Simulation summary

1. Mg on Hf's site near the interface of monoclinic HfO2(001) on amorphous SiO2, 1.2 Å from interface 2 on the m-HfO₂ side, 7-fold O-coordinated site: DFT-r2SCAN (remark: one site in one model; the same calculation in HSE06 missed its lab check) height of the -1/-2 charge-state transition level above the valence band maximum of monoclinic HfO₂ 1.11 eV